Simulation summary

With PBEsol on HSE06 geometries, we obtain for a rhodium interstitial in 4H-silicon carbide (polytype 4H, defect charge +2, total spin 1/2, point group close to Cs) a sum of C atomic spin populations of 0.33 electrons, a sum of Rh atomic spin populations of 0.44 electrons and a sum of Si atomic spin populations of 0.23 electrons.

Calculations on a substitutional cadmium dopant in cubic C (carbon) in Fd-3m (charge state -1, total spin 1/2, approximate point group C3v) with HSE06 yield a sum of C atomic spin populations of 0.88 electrons and a sum of Cd atomic spin populations of 0.12 electrons.